formula & system & method & remark & result \\
\hline
SiFI$_2$* → SiFI* + I* on the Mo/Si-terminated (110) surface of tetragonal MoSi$_2$ & - & harmonic transition-state theory on optB88-vdW//rev-vdW-DF2 & the same calculation in rev-vdW-DF2 missed its lab check on barriers & log₁₀ of the forward rate constant k$_f$ (s⁻¹) at 200 °C 11.1; log₁₀ of the forward rate constant k$_f$ (s⁻¹) at 300 °C 11.4; log₁₀ of the forward rate constant k$_f$ (s⁻¹) at 400 °C 11.5; log10 of the backward rate constant in site⁻¹ s⁻¹ at 300 °C and unit coverages 12.8 \\
SiCl$_4$* → SiCl$_3$* + Cl* on Ni/Si-terminated NiSi(111) with 2.6 preadsorbed PF$_3$ per nm² & lateral cell area: 1.16 nm² & harmonic transition-state theory on optB88-vdW//rev-vdW-DF2 & the same calculation in rev-vdW-DF2 missed its lab check on clean surfaces' barriers; may be too fast, as any rise to the separated fragments isn't counted & log₁₀ of the forward rate constant k$_f$ (s⁻¹) at 200 °C 4.4; log₁₀ of the forward rate constant k$_f$ (s⁻¹) at 300 °C 5.7; log₁₀ of the forward rate constant k$_f$ (s⁻¹) at 400 °C 6.6; log10(reaction probability per collision from the gas) at 300 °C, site blocking by the layer ignored -5.6 \\
breakdown of SiH(CH$_3$)$_3$* into SiH(CH$_3$)$_2$* and CH$_3$* on an Mo(110) surface carrying a preadsorbed Cl layer of 8.0 atoms per nm² & lateral cell area: 1.12 nm² & harmonic transition-state theory on rev-vdW-DF2 & this method missed its lab check on clean surfaces' barriers; the barrier may be too high, as the path starts above the reactants' lowest state; the layer rearranges into a higher form than its reference, and a lower one may exist; may be too fast, as any rise to the separated fragments isn't counted & log₁₀ of the forward rate constant k$_f$ (s⁻¹) at 200 °C -14.6; log₁₀ of the forward rate constant k$_f$ (s⁻¹) at 300 °C -10.3; log₁₀ of the forward rate constant k$_f$ (s⁻¹) at 400 °C -7.2; log10(reaction probability per collision from the gas) at 300 °C, site blocking by the layer ignored -23.3 \\
carbon-depositing step CHC* → CH* + C* on mixed silicon/titanium-terminated Ti$_5$Si$_3$(0001) & - & harmonic transition-state theory on RPBE//rev-vdW-DF2 & the program warned about an electronic state & log₁₀ of the forward rate constant k$_f$ (s⁻¹) at 200 °C -8.8; log₁₀ of the forward rate constant k$_f$ (s⁻¹) at 300 °C -4.9; log₁₀ of the forward rate constant k$_f$ (s⁻¹) at 400 °C -2.1 \\
reaction Ru(CH2CHCH2)2(cod)* → Ru(CH2CHCH2)(CH2CCH2)(cod)* + H* on Ru(0001) precovered with 10.1 H per nm² & 1.59 nm² cell, cod: 1,5-cyclooctadiene & harmonic transition-state theory on optB88-vdW//rev-vdW-DF2 & the same calculation in rev-vdW-DF2 missed its lab check on clean surfaces' barriers; the search may have missed a lower arrangement of the layer; may be too fast, as any rise to the separated fragments isn't counted & log₁₀ of the forward rate constant k$_f$ (s⁻¹) at 200 °C 4.3; log₁₀ of the forward rate constant k$_f$ (s⁻¹) at 300 °C 5.8; log₁₀ of the forward rate constant k$_f$ (s⁻¹) at 400 °C 6.8 \\
reaction Rh(CH2CHCHCH2)(Cp)* + O* → Rh(CH2CHCHCH)(Cp)* + OH* on Rh(111) & - & harmonic transition-state theory on r2SCAN+rVV10//rev-vdW-DF2 & the same calculation in rev-vdW-DF2 missed its lab check on barriers; an adsorbate's ring lies on the surface, and has nearly left its metal; the slab's lower magnetic state isn't used & log10 of the forward rate constant in s⁻¹ at 200 °C, per site at unit coverages -2.6; log10 of the forward rate constant in s⁻¹ at 300 °C, per site at unit coverages 0.1; log10 of the forward rate constant in s⁻¹ at 400 °C, per site at unit coverages 2.0 \\
dissociation of adsorbed CH$_2$NC into adsorbed CHNC and H on the Al/Ru-terminated RuAl(110) surface & - & harmonic transition-state theory on RPBE//rev-vdW-DF2 & the barrier may be far too high, as the path may not begin at the reactant's lowest pose & log₁₀ of the forward rate constant k$_f$ (s⁻¹) at 200 °C 5.9; log₁₀ of the forward rate constant k$_f$ (s⁻¹) at 300 °C 7.0; log₁₀ of the forward rate constant k$_f$ (s⁻¹) at 400 °C 7.7; log10 of the backward rate constant in site⁻¹ s⁻¹ at 300 °C and unit coverages 7.4 \\
elementary step AlCl₃* → AlCl₂* + Cl* on NiAl(110) (Al/Ni termination, PF₃ precoverage 3.2 nm⁻²) & 0.94 nm² surface supercell & harmonic transition-state theory on RPBE//rev-vdW-DF2 & may be too fast, as any rise to the separated fragments isn't counted; the reactant is unbound in this method, so this means little & log₁₀ of the forward rate constant k$_f$ (s⁻¹) at 200 °C 10.7; log₁₀ of the forward rate constant k$_f$ (s⁻¹) at 300 °C 11.1; log₁₀ of the forward rate constant k$_f$ (s⁻¹) at 400 °C 11.4 \\
the reaction CH2C* → CHC* + H* on Ir(111) precovered with 3.9 N per nm² & 1.03 nm² cell & harmonic transition-state theory on r2SCAN+rVV10//rev-vdW-DF2 & the same calculation in rev-vdW-DF2 missed its lab check on clean surfaces' barriers & log₁₀ of the forward rate constant k$_f$ (s⁻¹) at 200 °C -3.3; log₁₀ of the forward rate constant k$_f$ (s⁻¹) at 300 °C -0.4; log₁₀ of the forward rate constant k$_f$ (s⁻¹) at 400 °C 1.7; log10 of the backward rate constant in site⁻¹ s⁻¹ at 300 °C and unit coverages 4.8 \\
H loss from SiH$_3$Cl* to give SiH$_2$Cl* and H* on the Si-terminated (110) facet of Mo$_3$Si already carrying 8.9 Cl adatoms per nm² & lateral cell area: 1.35 nm² & harmonic transition-state theory on RPBE//rev-vdW-DF2 & the saddle has no imaginary mode on a rigid slab; the layer rearranges into a higher form than its reference, and a lower one may exist; DFT didn't follow the whole path & log₁₀ of the forward rate constant k$_f$ (s⁻¹) at 200 °C -11.5; log₁₀ of the forward rate constant k$_f$ (s⁻¹) at 300 °C -7.7; log₁₀ of the forward rate constant k$_f$ (s⁻¹) at 400 °C -5.1; log10 of the backward rate constant in site⁻¹ s⁻¹ at 300 °C and unit coverages 9.0; log10(reaction probability per collision from the gas) at 300 °C, site blocking by the layer ignored -23.5 \\
surface step NH$_2$* + O* → NH* + OH* on the Hf/N-terminated (100) face of HfN & - & harmonic transition-state theory on optB88-vdW//rev-vdW-DF2 & the same calculation in rev-vdW-DF2 missed its lab check on barriers & log10 of the forward rate constant in s⁻¹ at 200 °C, per site at unit coverages 8.9; log10 of the forward rate constant in s⁻¹ at 300 °C, per site at unit coverages 9.6; log10 of the forward rate constant in s⁻¹ at 400 °C, per site at unit coverages 10.1; log10 of the backward rate constant in site⁻¹ s⁻¹ at 300 °C and unit coverages 11.6 \\
Rh(CH$_2$CHCH$_2$)(CO)$_2$* → Rh(CO)$_2$* + CH$_2$CHCH$_2$* on C$_2$H$_5$-precovered (4.0 nm⁻²) Al/Rh-terminated RhAl(110) & lateral cell area: 1.01 nm² & harmonic transition-state theory on RPBE//rev-vdW-DF2 & the layer rearranges into a higher form than its reference, and a lower one may exist; DFT didn't follow the whole path; may be too fast, as any rise to the separated fragments isn't counted; the reactant is unbound in this method, so this means little & log₁₀ of the forward rate constant k$_f$ (s⁻¹) at 200 °C -2.5; log₁₀ of the forward rate constant k$_f$ (s⁻¹) at 300 °C 0.3; log₁₀ of the forward rate constant k$_f$ (s⁻¹) at 400 °C 2.2 \\
the reaction SiH3CH3* → SiH2CH3* + H* on Si-terminated TaSi2(10-12) precovered with 17.7 Ta per nm² & 1.53 nm² cell & harmonic transition-state theory on RPBE//rev-vdW-DF2 & it may split as it lands; the layer has a lower arrangement that the search missed; further bonds break past the saddle & log₁₀ of the forward rate constant k$_f$ (s⁻¹) at 200 °C 8.9; log₁₀ of the forward rate constant k$_f$ (s⁻¹) at 300 °C 9.7; log₁₀ of the forward rate constant k$_f$ (s⁻¹) at 400 °C 10.2 \\
the reaction CH3CH2CH2* → CH3CH2CH* + H* on Al/Cu-terminated η2-CuAl(001) (axes b < c < a) & - & harmonic transition-state theory on r2SCAN+rVV10//rev-vdW-DF2 & the same calculation in rev-vdW-DF2 missed its lab check on barriers; the barrier may be too low, as DFT didn't follow the whole path & log₁₀ of the forward rate constant k$_f$ (s⁻¹) at 200 °C -5.4; log₁₀ of the forward rate constant k$_f$ (s⁻¹) at 300 °C -2.2; log₁₀ of the forward rate constant k$_f$ (s⁻¹) at 400 °C 0.0; log10 of the backward rate constant in site⁻¹ s⁻¹ at 300 °C and unit coverages 3.3 \\
reaction Ta(NH3)Cp(CO)2* → TaCp(CO)2* + NH3* on N-terminated ε-TaN(10-11) & - & harmonic transition-state theory on rev-vdW-DF2 & this method missed its lab check on barriers; a bond is so stretched that an adsorbate may be little more than its pieces; a pose with a barely broken bond is lower; further bonds break past the saddle & log₁₀ of the forward rate constant k$_f$ (s⁻¹) at 200 °C 8.4; log₁₀ of the forward rate constant k$_f$ (s⁻¹) at 300 °C 9.3; log₁₀ of the forward rate constant k$_f$ (s⁻¹) at 400 °C 9.9 \\
reaction Al(C$_2$H$_5$)$_3$* → Al(C$_2$H$_5$)$_2$* + C$_2$H$_5$* on Al-terminated θ-CuAl$_2$(001) precovered with 1.1 hfac per nm² & 1.83 nm² cell, hfac: hexafluoroacetylacetonate & harmonic transition-state theory on r2SCAN+rVV10//rev-vdW-DF2 & the same calculation in rev-vdW-DF2 missed its lab check on clean surfaces' barriers; the surface itself rearranges; may be too fast, as any rise to the separated fragments isn't counted & log₁₀ of the forward rate constant k$_f$ (s⁻¹) at 200 °C 8.8; log₁₀ of the forward rate constant k$_f$ (s⁻¹) at 300 °C 9.3; log₁₀ of the forward rate constant k$_f$ (s⁻¹) at 400 °C 9.7; log10(reaction probability per collision from the gas) at 300 °C, site blocking by the layer ignored 0.0 \\